| Formula | Symmetry | System | Theory | Remark | Isotope shift of the harmonic wavenumber (¹⁵N in place of ¹⁴N at the defect's N) [cm-1] | Isotope shift of the harmonic wavenumber (¹⁸O in place of ¹⁶O at an O 1.78 Å from the defect's Al) [cm-1] |
|---|---|---|---|---|---|---|
| cubic Y2O3 | Ia-3 | Al on Y's site next to N on O's site, charge +3, C1 symmetry, local vibrational mode: the 4th highest of 6, mainly a stretch of O-Al | r²SCAN | its lab check passed, but had no case like this | -0.5 | -15.6 |